SmSI (R-3m, no. 166) / r2SCAN, averaged at 300 K / average effective mass of holes: 0.89 m_0
Sr2MgMoO6 (I4/m, no. 87) / r2SCAN, averaged at 300 K / average effective mass of holes: 2.18 m_0
NaBiBr2F2 (Pmma, no. 51) / PBE+D3, averaged at 300 K / average effective mass of holes: 2.38 m_0
AgIn2PS2 (I-4m2, no. 119) / r2SCAN+rVV10, averaged at 300 K / average effective mass of holes: 0.75 m_0
pseudowollastonite-type BaGeO3 (C2/c) / r2SCAN, averaged at 300 K / average effective mass of holes: 13.40 m_0
CsMnP (P4/nmm, no. 129) / r2SCAN+rVV10, averaged at 300 K / average effective mass of holes: 0.87 m_0
TlInS2-III / r2SCAN+rVV10, averaged at 300 K / average effective mass of holes: 0.42 m_0
Si3P2 (P3m1, no. 156) / r2SCAN, averaged at 300 K / average effective mass of holes: 0.47 m_0
CaHgO2 (R-3m, no. 166) / r2SCAN, averaged at 300 K / average effective mass of holes: 1.55 m_0
Li3MnBr5 (P1, no. 1) / r2SCAN+U, averaged at 300 K / average effective mass of holes: 2.56 m_0
ZrSn2SeS5 (P3m1, no. 156) / r2SCAN+rVV10, averaged at 300 K / average effective mass of holes: 0.43 m_0
Zn7Se5Br4 (I-4m2, no. 119) / r2SCAN+rVV10, averaged at 300 K / average effective mass of holes: 0.87 m_0
rhombohedral LaWN3 / r2SCAN, averaged at 300 K / average effective mass of holes: 1.42 m_0
calcite-type AlBO3 / r2SCAN, averaged at 300 K / average effective mass of holes: 1.88 m_0
Cs2GeI4 (Cmcm, no. 63) / PBE, averaged at 300 K / average effective mass of holes: 0.43 m_0
stannite Cu2MnSnS4 (I-42m) / r2SCAN+rVV10, averaged at 300 K / average effective mass of holes: 1.29 m_0
NaCaIBr2 (Cmcm, no. 63) / r2SCAN+rVV10, averaged at 300 K / average effective mass of holes: 1.02 m_0
MnAs2 (I212121, no. 24) / r2SCAN+rVV10, averaged at 300 K / average effective mass of holes: 0.57 m_0
ordered BiI0.75Br0.25 (Cm, no. 8) / r2SCAN+rVV10, averaged at 300 K / average effective mass of holes: 0.81 m_0
TlSbS2 (R3, no. 146) / r2SCAN+rVV10, averaged at 300 K / average effective mass of holes: 0.60 m_0
K3SbS3 (R3m, no. 160) / r2SCAN, averaged at 300 K / average effective mass of holes: 4.90 m_0
Li5SbO5 (C2/m, no. 12) / a calculation of effective masses (r2SCAN on HSE06's structure, without spin-orbit coupling) / average effective mass of holes: 2.07 m_0 / electron density-of-states effective mass: 0.56 m_0 / minimum directional electron effective mass: 0.50 m_0 / heaviest principal electron mass: 0.71 m_0 / splitting between the lowest and next conduction bands at the conduction band minimum: 2.18 eV / DOS effective mass md* for holes: 4.64 m_0
RbAg2CuTe2 (C2/m, no. 12) / r2SCAN+rVV10, averaged at 300 K / average effective mass of holes: 0.47 m_0
NaAgBr2 (P4/mmm, no. 123) / r2SCAN+rVV10, averaged at 300 K / average effective mass of holes: 0.68 m_0